Computed values

MnReF6 in R-3, rhombohedral / r²SCAN+U / enthalpy of formation -2.59 eV per atom